First-principles data

compound & symmetry & method & volume [Å³ per atom] \\
\hline
MgZnGeS$_4$ & I$\bar{4}$ & mBEEF & 22.3 \\